Within DFT (PBEsol), rutile GeO2 in P42/mnm, no. 136 (uniaxial [001] strain of +1%) is found to have a lowest optical phonon at the zone centre (negative if imaginary) of 151.2 cm⁻¹.
MnFe2Pt4Ni5 in Pmmm, no. 47 was studied in SevenNet-l3i5 (machine-learned potential), where its lowest optical phonon at the zone centre (negative if imaginary) equals 61.70 cm⁻¹.
Ag2CuSn in Pm, no. 6 was studied in MACE-MPA-0 (machine-learned potential), where its lowest optical phonon at the zone centre (negative if imaginary) equals 49.13 cm⁻¹.
CsK3 in Fm-3m was studied in SevenNet-l3i5 (machine-learned potential), where its lowest optical phonon at the zone centre (negative if imaginary) equals -35.92 cm⁻¹.
Na2Au2TeSe in P4mm was studied in PET-MAD-S 1.6 (machine-learned potential), where its lowest optical phonon at the zone centre (negative if imaginary) equals -60.86 cm⁻¹.
Within PET-OMat-S (machine-learned potential), Au4Ag5In3 in P3m1 is found to have a lowest optical phonon at the zone centre (negative if imaginary) of 21.60 cm⁻¹.
TiTaGe2 in Pmm2, no. 25 was studied in DFT (PBEsol), where its lowest optical phonon at the zone centre (negative if imaginary) equals 87.59 cm⁻¹.
Within PET-OMat-S+D3(BJ) (machine-learned potential), Ga4AlP5 in R3m is found to have a lowest optical phonon at the zone centre (negative if imaginary) of 55.99 cm⁻¹.
NiAl in R-3m, no. 166 ((0001) in-plane biaxial strain of +1.6%, no out-of-plane cell relaxation) was studied in DFT (PBE), where its lowest optical phonon at the zone centre (negative if imaginary) equals 186.9 cm⁻¹.
half-Heusler TiCoAs (at a pressure of 10 GPa) was studied in PET-OMat-S (machine-learned potential), where its lowest optical phonon at the zone centre (negative if imaginary) equals 269.8 cm⁻¹.
Within PBE+D3(BJ), Sb2SSeTe in R3m, no. 160 (ε_biax = -0.75% in the (0001) plane) is found to have a lowest optical phonon at the zone centre (negative if imaginary) of 50.69 cm⁻¹.
CoAgAl2 in P4/mmm (-3% biaxial strain in the (001) plane, other dimensions held) was studied in PET-OMat-S (machine-learned potential), where its lowest optical phonon at the zone centre (negative if imaginary) equals 94.66 cm⁻¹.